crystal  system  functional  remark  result
rock salt AlN with Mg on 25% of the cation sites and W on 8.33% of the cation sites  stress-free, one quasi-random Al32Mg12W4N48 cell  r2SCAN+rVV10  -  effective coordination number of aluminum 5.8; average length of bonds to Al 2.036 Å; effective coordination number of magnesium 5.9; average length of bonds to Mg 2.133 Å; effective coordination number of tungsten 5.5; average length of bonds to W 1.997 Å
antipolar orthorhombic (Pbca) ZrO2 with Al on 3.12% of the cation sites and Cl on 1.56% of the anion sites  stress-free, one quasi-random Zr31AlO63Cl cell  r2SCAN+rVV10  -  effective coordination number of aluminum 4.2; average length of bonds to Al 1.855 Å; effective coordination number of zirconium 6.7; average length of bonds to Zr 2.149 Å; effective coordination number of oxygen 3.4; average length of bonds to O 2.135 Å
magnesium and vanadium co-doped zinc blende AlN, 25 at.% Mg and 12.5 at.% V on the cation sublattice  stress-free, Al$_{30}$Mg$_{12}$V$_{6}$N$_{48}$ SQS supercell, one configuration  r2SCAN+rVV10  -  effective coordination number of aluminum 3.8; average length of bonds to Al 1.889 Å; effective coordination number of vanadium 3.8; average length of bonds to V 1.813 Å; effective coordination number of magnesium 3.9; average length of bonds to Mg 2.051 Å
planar-constrained hexagonal h-Al$_{0.75}$Sc$_{0.25}$N doped with Si on 6.25% of cation sites and charge-balanced by 2.08% cation vacancies  ε$_{xx}$ = ε$_{yy}$ = -3% referred to the wurtzite phase's (0001) plane, one SQS realization, Al$_{32}$Sc$_{12}$Si$_{3}$N$_{48}$  r2SCAN+rVV10  -  effective coordination number of aluminum 3.2; average length of bonds to Al 1.786 Å; effective coordination number of scandium 3.9; average length of bonds to Sc 1.991 Å; effective coordination number of silicon 3.3; average length of bonds to Si 1.657 Å
layered hexagonal (held flat) AlN with Sr on 25% of the cation sites and Ti on 25% of the cation sites  stress-free, one quasi-random Al24Sr12Ti12N48 cell  r2SCAN+rVV10  -  effective coordination number of aluminum 3.9; average length of bonds to Al 1.941 Å; effective coordination number of strontium 4.7; average length of bonds to Sr 2.432 Å; effective coordination number of titanium 3.9; average length of bonds to Ti 1.965 Å
layered hexagonal (held flat) AlN with Li on 8.33% of the cation sites and P on 8.33% of the cation sites  stress-free, one quasi-random Al40Li4P4N48 cell  r2SCAN+rVV10  -  effective coordination number of aluminum 4.5; average length of bonds to Al 1.931 Å; effective coordination number of lithium 4.7; average length of bonds to Li 2.045 Å; effective coordination number of phosphorus 4.4; average length of bonds to P 1.743 Å
layered hexagonal (held flat) Al0.75Sc0.25N with Mg on 8.33% of the cation sites and Ti on 8.33% of the cation sites  stress-free, one quasi-random Al28Sc12Ti4Mg4N48 cell  r2SCAN+rVV10  -  effective coordination number of aluminum 4.5; average length of bonds to Al 1.970 Å; effective coordination number of titanium 4.6; average length of bonds to Ti 1.984 Å; effective coordination number of scandium 4.9; average length of bonds to Sc 2.111 Å
rock-salt AlN co-doped with 25 at.% Zn and 8.33 at.% Mo (cation basis)  stress-free, Al$_{32}$Zn$_{12}$Mo$_{4}$N$_{48}$ SQS supercell, one configuration  r2SCAN+rVV10  -  effective coordination number of aluminum 5.7; average length of bonds to Al 2.034 Å; effective coordination number of zinc 5.8; average length of bonds to Zn 2.145 Å; effective coordination number of molybdenum 4.9; average length of bonds to Mo 1.974 Å
lithium and titanium co-doped zinc blende AlN, 8.33 at.% Li and 16.7 at.% Ti on the cation sublattice  stress-free, Al$_{36}$Ti$_{8}$Li$_{4}$N$_{48}$ SQS supercell, one configuration  r2SCAN+rVV10  -  effective coordination number of aluminum 3.9; average length of bonds to Al 1.891 Å; effective coordination number of lithium 3.7; average length of bonds to Li 2.028 Å; effective coordination number of titanium 3.8; average length of bonds to Ti 1.912 Å
planar-constrained hexagonal h-Al$_{0.75}$Sc$_{0.25}$N doped with Hf on 6.25% of cation sites and charge-balanced by 2.08% cation vacancies  ε$_{xx}$ = ε$_{yy}$ = +2% referred to the wurtzite phase's (0001) plane, one SQS realization, Al$_{32}$Sc$_{12}$Hf$_{3}$N$_{48}$  r2SCAN+rVV10  -  effective coordination number of aluminum 4.0; average length of bonds to Al 1.915 Å; effective coordination number of scandium 4.6; average length of bonds to Sc 2.080 Å; effective coordination number of hafnium 4.7; average length of bonds to Hf 2.060 Å
rock-salt AlN co-doped with 8.33 at.% Sr and 8.33 at.% Sn (cation basis)  stress-free, Al$_{40}$Sr$_{4}$Sn$_{4}$N$_{48}$ SQS supercell, one configuration  r2SCAN+rVV10  -  effective coordination number of aluminum 5.3; average length of bonds to Al 2.036 Å; effective coordination number of tin 5.7; average length of bonds to Sn 2.151 Å; effective coordination number of strontium 5.9; average length of bonds to Sr 2.363 Å
zinc blende AlN with Be on 12.5% of the cation sites and Ti on 12.5% of the cation sites  stress-free, one quasi-random Al36Be6Ti6N48 cell  r2SCAN+rVV10  -  effective coordination number of aluminum 4.0; average length of bonds to Al 1.888 Å; effective coordination number of titanium 4.0; average length of bonds to Ti 1.910 Å; effective coordination number of beryllium 3.8; average length of bonds to Be 1.818 Å
antipolar Pbca ZrO$_{2}$ co-doped with 6.25% Al on the cation sublattice and 3.12% H on the anion sublattice  stress-free, Zr$_{30}$Al$_{2}$O$_{62}$H$_{2}$ SQS supercell, one configuration  r2SCAN+rVV10  -  effective coordination number of aluminum 5.8; average length of bonds to Al 1.971 Å; effective coordination number of zirconium 6.8; average length of bonds to Zr 2.141 Å; effective coordination number of hydrogen 3.0; average length of bonds to H 2.095 Å
Al-P co-doped m-Hf$_{0.5}$Zr$_{0.5}$O$_{2}$ (P21/c), 6.25 cat% Al and 6.25 cat% P  stress-free, Hf$_{14}$Zr$_{14}$Al$_{2}$P$_{2}$O$_{64}$ SQS supercell, one configuration  r2SCAN+rVV10  a more distorted form of the stress-free monoclinic phase is lower  effective coordination number of aluminum 5.3; average length of bonds to Al 1.918 Å; effective coordination number of hafnium 6.4; average length of bonds to Hf 2.115 Å; effective coordination number of zirconium 6.5; average length of bonds to Zr 2.129 Å
AlN in the flat-layer P6_3/mmc-type hexagonal structure (planarity imposed), 33.3% of cation sites occupied by Y  ε$_{xx}$ = ε$_{yy}$ = +2% referred to the wurtzite phase's (0001) plane, one SQS realization, Al$_{32}$Y$_{16}$N$_{48}$  r2SCAN+rVV10  -  effective coordination number of aluminum 3.6; average length of bonds to Al 1.903 Å; effective coordination number of yttrium 4.4; average length of bonds to Y 2.217 Å; effective coordination number of nitrogen 3.3; average length of bonds to N 1.953 Å
antipolar orthorhombic (Pbca) Hf0.5Zr0.5O2 with Al on 6.25% of the cation sites and Ta on 6.25% of the cation sites  clamped to the polar phase's (001) plane at +2% biaxial strain, in its own lowest orientation, one quasi-random Hf14Zr14Al2Ta2O64 cell  r2SCAN+rVV10  -  effective coordination number of aluminum 4.7; average length of bonds to Al 1.935 Å; effective coordination number of hafnium 6.8; average length of bonds to Hf 2.146 Å; effective coordination number of zirconium 6.7; average length of bonds to Zr 2.157 Å